Within r²SCAN, rhenium at the Σ11 (332)[1-10] symmetric tilt boundary of body-centered cubic Mo (one solute atom per 0.93 nm²) (remark: not checked against measurements) is found to have a free surface segregation energy E_seg (bulk Mo substitutional reference, most stable site on either fracture surface, exothermic negative) of -0.10 eV.